Calculated properties

Calculations on gaseous SnF4(C2H4) (name: (ethylene)tetrafluorotin) with binary-encounter-Bethe (BEB) theory on Hartree-Fock orbitals with an ωB97M-V threshold (remark: not checked against measurements) yield a total ionization cross section at an incident electron energy of 12 eV of 0.0137 Å², a total ionization cross section at an incident electron energy of 15 eV of 0.279 Å², a total ionization cross section at an incident electron energy of 20 eV of 1.50 Å², a total ionization cross section at an incident electron energy of 30 eV of 5.01 Å², a total ionization cross section at an incident electron energy of 50 eV of 8.74 Å² and a total ionization cross section at an incident electron energy of 70 eV of 10.2 Å².
With binary-encounter-Bethe (BEB) theory on Hartree-Fock orbitals with an ωB97M-V threshold, we obtain for gaseous HCOCl (name: formyl chloride) (remark: not checked against measurements) a total ionization cross section at an incident electron energy of 12 eV of 0.0291 Å², a total ionization cross section at an incident electron energy of 15 eV of 0.527 Å², a total ionization cross section at an incident electron energy of 20 eV of 1.69 Å², a total ionization cross section at an incident electron energy of 30 eV of 3.69 Å², a total ionization cross section at an incident electron energy of 50 eV of 5.55 Å² and a total ionization cross section at an incident electron energy of 70 eV of 6.10 Å².
Calculations on gaseous GaF3(NHMe2) (name: (dimethylamine)trifluorogallium) with binary-encounter-Bethe (BEB) theory on Hartree-Fock orbitals with an ωB97M-V threshold (remark: not checked against measurements) yield a total ionization cross section at an incident electron energy of 12 eV of 0.000853 Å², a total ionization cross section at an incident electron energy of 15 eV of 0.194 Å², a total ionization cross section at an incident electron energy of 20 eV of 1.82 Å², a total ionization cross section at an incident electron energy of 30 eV of 5.63 Å², a total ionization cross section at an incident electron energy of 50 eV of 9.80 Å² and a total ionization cross section at an incident electron energy of 70 eV of 11.4 Å².
Calculations on gaseous i-C4H10 (name: isobutane) with binary-encounter-Bethe (BEB) theory on Hartree-Fock orbitals with an ωB97M-V threshold (remark: not checked against measurements) yield a total ionization cross section at an incident electron energy of 12 eV of 0.0639 Å², a total ionization cross section at an incident electron energy of 15 eV of 0.877 Å², a total ionization cross section at an incident electron energy of 20 eV of 3.35 Å², a total ionization cross section at an incident electron energy of 30 eV of 7.14 Å², a total ionization cross section at an incident electron energy of 50 eV of 10.4 Å² and a total ionization cross section at an incident electron energy of 70 eV of 11.1 Å².
With binary-encounter-Bethe (BEB) theory on Hartree-Fock orbitals with an ωB97M-V threshold, we obtain for gaseous CoFCl2 (name: dichlorofluorocobalt) (remark: not checked against measurements; Hartree-Fock's electronic state may differ from DFT's) a total ionization cross section at an incident electron energy of 12 eV of 0.0103 Å², a total ionization cross section at an incident electron energy of 15 eV of 0.559 Å², a total ionization cross section at an incident electron energy of 20 eV of 2.52 Å², a total ionization cross section at an incident electron energy of 30 eV of 5.45 Å², a total ionization cross section at an incident electron energy of 50 eV of 8.16 Å² and a total ionization cross section at an incident electron energy of 70 eV of 8.93 Å².
Calculations on gaseous HfF4(SMe2) (name: (dimethyl sulfide)tetrafluorohafnium) with binary-encounter-Bethe (BEB) theory on Hartree-Fock orbitals with an ωB97M-V threshold (remark: not checked against measurements; Hartree-Fock's electronic state may differ from DFT's) yield a total ionization cross section at an incident electron energy of 12 eV of 0.240 Å², a total ionization cross section at an incident electron energy of 15 eV of 0.785 Å², a total ionization cross section at an incident electron energy of 20 eV of 2.99 Å², a total ionization cross section at an incident electron energy of 30 eV of 7.79 Å², a total ionization cross section at an incident electron energy of 50 eV of 12.6 Å² and a total ionization cross section at an incident electron energy of 70 eV of 14.4 Å².
With binary-encounter-Bethe (BEB) theory on Hartree-Fock orbitals with an ωB97M-V threshold, we obtain for gaseous AlCl3(PH3) (name: trichloro(phosphine)aluminium) (remark: not checked against measurements) a total ionization cross section at an incident electron energy of 12 eV of 0.241 Å², a total ionization cross section at an incident electron energy of 15 eV of 2.14 Å², a total ionization cross section at an incident electron energy of 20 eV of 6.27 Å², a total ionization cross section at an incident electron energy of 30 eV of 11.7 Å², a total ionization cross section at an incident electron energy of 50 eV of 15.7 Å² and a total ionization cross section at an incident electron energy of 70 eV of 16.3 Å².
With binary-encounter-Bethe (BEB) theory on Hartree-Fock orbitals with an ωB97M-V threshold, we obtain for gaseous NEt (name: ethylnitrene) (remark: not checked against measurements) a total ionization cross section at an incident electron energy of 12 eV of 0.144 Å², a total ionization cross section at an incident electron energy of 15 eV of 0.578 Å², a total ionization cross section at an incident electron energy of 20 eV of 1.98 Å², a total ionization cross section at an incident electron energy of 30 eV of 4.29 Å², a total ionization cross section at an incident electron energy of 50 eV of 6.39 Å² and a total ionization cross section at an incident electron energy of 70 eV of 6.93 Å².
With binary-encounter-Bethe (BEB) theory on Hartree-Fock orbitals with an ωB97M-V threshold, we obtain for gaseous TiF4(PH3) (name: tetrafluoro(phosphine)titanium) (remark: not checked against measurements; Hartree-Fock's electronic state may differ from DFT's) a total ionization cross section at an incident electron energy of 12 eV of 0.0687 Å², a total ionization cross section at an incident electron energy of 15 eV of 0.407 Å², a total ionization cross section at an incident electron energy of 20 eV of 1.75 Å², a total ionization cross section at an incident electron energy of 30 eV of 5.16 Å², a total ionization cross section at an incident electron energy of 50 eV of 8.51 Å² and a total ionization cross section at an incident electron energy of 70 eV of 9.77 Å².
Calculations on gaseous GaHBr2 (name: dibromohydridogallium) with binary-encounter-Bethe (BEB) theory on Hartree-Fock orbitals with an ωB97M-V threshold (remark: not checked against measurements) yield a total ionization cross section at an incident electron energy of 12 eV of 0.304 Å², a total ionization cross section at an incident electron energy of 15 eV of 2.10 Å², a total ionization cross section at an incident electron energy of 20 eV of 4.97 Å², a total ionization cross section at an incident electron energy of 30 eV of 8.32 Å², a total ionization cross section at an incident electron energy of 50 eV of 10.7 Å² and a total ionization cross section at an incident electron energy of 70 eV of 10.9 Å².
Calculations on gaseous Si2H5Cl (name: chlorodisilane) with binary-encounter-Bethe (BEB) theory on Hartree-Fock orbitals with an ωB97M-V threshold (remark: not checked against measurements) yield a total ionization cross section at an incident electron energy of 12 eV of 0.269 Å², a total ionization cross section at an incident electron energy of 15 eV of 1.51 Å², a total ionization cross section at an incident electron energy of 20 eV of 4.44 Å², a total ionization cross section at an incident electron energy of 30 eV of 8.36 Å², a total ionization cross section at an incident electron energy of 50 eV of 11.0 Å² and a total ionization cross section at an incident electron energy of 70 eV of 11.2 Å².
Calculations on gaseous CuF (name: copper monofluoride) with binary-encounter-Bethe (BEB) theory on Hartree-Fock orbitals with an ωB97M-V threshold (remark: not checked against measurements; its ionization threshold is unsure; Hartree-Fock's electronic state may differ from DFT's) yield a total ionization cross section at an incident electron energy of 12 eV of 0.0530 Å², a total ionization cross section at an incident electron energy of 15 eV of 0.309 Å², a total ionization cross section at an incident electron energy of 20 eV of 1.07 Å², a total ionization cross section at an incident electron energy of 30 eV of 2.22 Å², a total ionization cross section at an incident electron energy of 50 eV of 3.45 Å² and a total ionization cross section at an incident electron energy of 70 eV of 4.03 Å².
Calculations on gaseous H2O2 (name: hydrogen peroxide) with binary-encounter-Bethe (BEB) theory on Hartree-Fock orbitals with an ωB97M-V threshold (remark: not checked against measurements) yield a total ionization cross section at an incident electron energy of 12 eV of 0.0237 Å², a total ionization cross section at an incident electron energy of 15 eV of 0.231 Å², a total ionization cross section at an incident electron energy of 20 eV of 0.772 Å², a total ionization cross section at an incident electron energy of 30 eV of 1.95 Å², a total ionization cross section at an incident electron energy of 50 eV of 3.17 Å² and a total ionization cross section at an incident electron energy of 70 eV of 3.64 Å².
Calculations on gaseous SO2(OH) (name: hydroxodioxosulfur) with binary-encounter-Bethe (BEB) theory on Hartree-Fock orbitals with an ωB97M-V threshold (remark: not checked against measurements) yield a total ionization cross section at an incident electron energy of 12 eV of 0.0426 Å², a total ionization cross section at an incident electron energy of 15 eV of 0.215 Å², a total ionization cross section at an incident electron energy of 20 eV of 1.09 Å², a total ionization cross section at an incident electron energy of 30 eV of 3.12 Å², a total ionization cross section at an incident electron energy of 50 eV of 5.28 Å² and a total ionization cross section at an incident electron energy of 70 eV of 6.13 Å².
With binary-encounter-Bethe (BEB) theory on Hartree-Fock orbitals with an ωB97M-V threshold, we obtain for gaseous IF2 (name: iodine difluoride) (remark: not checked against measurements) a total ionization cross section at an incident electron energy of 12 eV of 0.0484 Å², a total ionization cross section at an incident electron energy of 15 eV of 0.422 Å², a total ionization cross section at an incident electron energy of 20 eV of 1.37 Å², a total ionization cross section at an incident electron energy of 30 eV of 3.23 Å², a total ionization cross section at an incident electron energy of 50 eV of 5.05 Å² and a total ionization cross section at an incident electron energy of 70 eV of 5.69 Å².
Calculations on gaseous AlBr3(OMe2) (name: tribromo(dimethyl ether)aluminium) with binary-encounter-Bethe (BEB) theory on Hartree-Fock orbitals with an ωB97M-V threshold (remark: not checked against measurements) yield a total ionization cross section at an incident electron energy of 12 eV of 0.851 Å², a total ionization cross section at an incident electron energy of 15 eV of 3.84 Å², a total ionization cross section at an incident electron energy of 20 eV of 8.76 Å², a total ionization cross section at an incident electron energy of 30 eV of 15.3 Å², a total ionization cross section at an incident electron energy of 50 eV of 20.2 Å² and a total ionization cross section at an incident electron energy of 70 eV of 20.9 Å².
Calculations on gaseous NBr (name: nitrogen monobromide) with binary-encounter-Bethe (BEB) theory on Hartree-Fock orbitals with an ωB97M-V threshold (remark: not checked against measurements; its ionization threshold is unsure) yield a total ionization cross section at an incident electron energy of 12 eV of 0.162 Å², a total ionization cross section at an incident electron energy of 15 eV of 0.815 Å², a total ionization cross section at an incident electron energy of 20 eV of 2.05 Å², a total ionization cross section at an incident electron energy of 30 eV of 3.70 Å², a total ionization cross section at an incident electron energy of 50 eV of 5.04 Å² and a total ionization cross section at an incident electron energy of 70 eV of 5.29 Å².
Calculations on gaseous triazole (name: 1,2,4-triazole) with binary-encounter-Bethe (BEB) theory on Hartree-Fock orbitals with an ωB97M-V threshold (remark: not checked against measurements) yield a total ionization cross section at an incident electron energy of 12 eV of 0.234 Å², a total ionization cross section at an incident electron energy of 15 eV of 1.02 Å², a total ionization cross section at an incident electron energy of 20 eV of 2.57 Å², a total ionization cross section at an incident electron energy of 30 eV of 5.26 Å², a total ionization cross section at an incident electron energy of 50 eV of 7.89 Å² and a total ionization cross section at an incident electron energy of 70 eV of 8.69 Å².
Calculations on gaseous RhOCl2 (name: dichlorooxorhodium) with binary-encounter-Bethe (BEB) theory on Hartree-Fock orbitals with an ωB97M-V threshold (remark: not checked against measurements; Hartree-Fock's electronic state may differ from DFT's) yield a total ionization cross section at an incident electron energy of 12 eV of 0.0649 Å², a total ionization cross section at an incident electron energy of 15 eV of 1.02 Å², a total ionization cross section at an incident electron energy of 20 eV of 3.36 Å², a total ionization cross section at an incident electron energy of 30 eV of 6.90 Å², a total ionization cross section at an incident electron energy of 50 eV of 10.1 Å² and a total ionization cross section at an incident electron energy of 70 eV of 10.9 Å².
Calculations on gaseous AsOF (name: fluorooxoarsenic) with binary-encounter-Bethe (BEB) theory on Hartree-Fock orbitals with an ωB97M-V threshold (remark: not checked against measurements) yield a total ionization cross section at an incident electron energy of 12 eV of 0.0262 Å², a total ionization cross section at an incident electron energy of 15 eV of 0.359 Å², a total ionization cross section at an incident electron energy of 20 eV of 1.26 Å², a total ionization cross section at an incident electron energy of 30 eV of 2.93 Å², a total ionization cross section at an incident electron energy of 50 eV of 4.56 Å² and a total ionization cross section at an incident electron energy of 70 eV of 5.13 Å².
With binary-encounter-Bethe (BEB) theory on Hartree-Fock orbitals with an ωB97M-V threshold, we obtain for gaseous GaBr3(CO) (name: tribromo(carbonyl)gallium) (remark: not checked against measurements) a total ionization cross section at an incident electron energy of 12 eV of 0.360 Å², a total ionization cross section at an incident electron energy of 15 eV of 2.80 Å², a total ionization cross section at an incident electron energy of 20 eV of 6.71 Å², a total ionization cross section at an incident electron energy of 30 eV of 11.7 Å², a total ionization cross section at an incident electron energy of 50 eV of 15.6 Å² and a total ionization cross section at an incident electron energy of 70 eV of 16.2 Å².
With binary-encounter-Bethe (BEB) theory on Hartree-Fock orbitals with an ωB97M-V threshold, we obtain for gaseous SiOFBr (name: bromofluorooxosilicon) (remark: not checked against measurements) a total ionization cross section at an incident electron energy of 12 eV of 0.0505 Å², a total ionization cross section at an incident electron energy of 15 eV of 0.655 Å², a total ionization cross section at an incident electron energy of 20 eV of 2.25 Å², a total ionization cross section at an incident electron energy of 30 eV of 4.81 Å², a total ionization cross section at an incident electron energy of 50 eV of 7.17 Å² and a total ionization cross section at an incident electron energy of 70 eV of 7.86 Å².
Calculations on gaseous TeO2Cl (name: chlorodioxotellurium) with binary-encounter-Bethe (BEB) theory on Hartree-Fock orbitals with an ωB97M-V threshold (remark: not checked against measurements) yield a total ionization cross section at an incident electron energy of 12 eV of 0.128 Å², a total ionization cross section at an incident electron energy of 15 eV of 0.785 Å², a total ionization cross section at an incident electron energy of 20 eV of 2.71 Å², a total ionization cross section at an incident electron energy of 30 eV of 5.64 Å², a total ionization cross section at an incident electron energy of 50 eV of 8.31 Å² and a total ionization cross section at an incident electron energy of 70 eV of 9.06 Å².
With binary-encounter-Bethe (BEB) theory on Hartree-Fock orbitals with an ωB97M-V threshold, we obtain for gaseous IrOCl3 (name: trichlorooxoiridium) (remark: not checked against measurements; Hartree-Fock's electronic state may differ from DFT's) a total ionization cross section at an incident electron energy of 12 eV of 0.359 Å², a total ionization cross section at an incident electron energy of 15 eV of 1.45 Å², a total ionization cross section at an incident electron energy of 20 eV of 4.51 Å², a total ionization cross section at an incident electron energy of 30 eV of 9.19 Å², a total ionization cross section at an incident electron energy of 50 eV of 13.3 Å² and a total ionization cross section at an incident electron energy of 70 eV of 14.3 Å².